DFT results

Ir7Ni2CoFe2 (Cmmm) (1/1 superlattice) was studied in HSE, where its density of states within about 0.4 eV of the Fermi level equals 0.547 states/eV per atom, its spin polarisation near the Fermi level equals 15.26 % and its largest spin moment on one atom equals 3.522 μB.
Within HSE, Ag3Mg3Pt2 (R-3m) (1/1 superlattice) is found to have a density of states within about 0.4 eV of the Fermi level of 0.305 states/eV per atom.
Within WC, orthorhombic ruthenium diboride is found to have a density of states within about 0.4 eV of the Fermi level of 0.253 states/eV per atom.
Within r²SCAN, LuHfMnNi2 (Pmmm) (1 + 1 superlattice) is found to have a density of states within about 0.4 eV of the Fermi level of 0.742 states/eV per atom, a spin polarisation near the Fermi level of -19.30 % and a largest spin moment on one atom of 3.726 μB.
Within GGA-PBEsol, Cu2TlScO4 (P-3m1) (1/1 superlattice) is found to have a density of states within about 0.4 eV of the Fermi level of 0.524 states/eV per atom.
NiCo3 (P4/mmm) was studied in r²SCAN, where its density of states within about 0.4 eV of the Fermi level equals 0.867 states/eV per atom, its spin polarisation near the Fermi level equals -70.93 % and its largest spin moment on one atom equals 1.963 μB.
Within BEEF-vdW, PtCoFe2 (I4/mmm) is found to have a density of states within about 0.4 eV of the Fermi level of 1.028 states/eV per atom, a spin polarisation near the Fermi level of -59.94 % and a largest spin moment on one atom of 2.785 μB.
Ti2SiGe (Pmc21) (1 + 1 superlattice) was studied in optB86b-vdW, where its density of states within about 0.4 eV of the Fermi level equals 0.431 states/eV per atom.
HfNbCS (P-6m2) was studied in mBEEF, where its density of states within about 0.4 eV of the Fermi level equals 0.316 states/eV per atom.
Within GGA-PBEsol, GaAg3Ca2 (R-3m) is found to have a density of states within about 0.4 eV of the Fermi level of 0.497 states/eV per atom.
Within AM05, SnHgSrBa (P4/mmm) (1/1 superlattice) is found to have a density of states within about 0.4 eV of the Fermi level of 0.582 states/eV per atom.
Ti3Nb3Si2 (P21/m) (2 + 2 superlattice) was studied in r²SCAN, where its density of states within about 0.4 eV of the Fermi level equals 0.812 states/eV per atom.
Within PBEsol+SOC, NiCuAg2 (Cmmm) (1/1 superlattice) is found to have a density of states within about 0.4 eV of the Fermi level of 0.680 states/eV per atom.
Within r²SCAN, NiAs-type SnIr (P6_3/mmc) is found to have a density of states within about 0.4 eV of the Fermi level of 0.403 states/eV per atom.
Within GGA-PBEsol, Al4IrNiLu2 (Amm2) (1/1 superlattice) is found to have a density of states within about 0.4 eV of the Fermi level of 0.497 states/eV per atom.
Within GGA-PBEsol, TaTeSe3 (Ama2) is found to have a density of states within about 0.4 eV of the Fermi level of 0.320 states/eV per atom.